{"formula": "Ca4Cl5F3", "sg": "P-43m", "xc": "DFT-PBEsol", "density [g/cm³]": 2.657, "mean distance to the nearest neighbour [Å]": 2.691, "lattice constant a [Å]": 6.271, "mean distance from F to its 4 nearest neighbours [Å]": 2.692, "mean distance from Cl to its 4 nearest neighbours [Å]": 2.731}
{"formula": "nickel trialuminide", "sg": "Cmmm, orthorhombic", "case": "neutral Al vacancy (next to 8 Al and 4 Ni), supercell of 48 atoms", "xc": "DFT-PBEsol", "mean outward shift of the defect site's first shell of neighbours [Å]": -0.152, "largest shift of a host atom [Å]": 1.496}
{"formula": "BiSbSe3", "sg": "R3m, rhombohedral", "case": "two-dimensional crystal, 2-layer", "xc": "DFT-HSE06", "remark": "doubtful", "electron affinity [eV]": 5.01}
{"formula": "WTaS3Se", "sg": "P3m1", "xc": "r²SCAN+D3(BJ)-ATM+SOC", "density of states within about 0.4 eV of the Fermi level [states/eV per atom]": 0.316}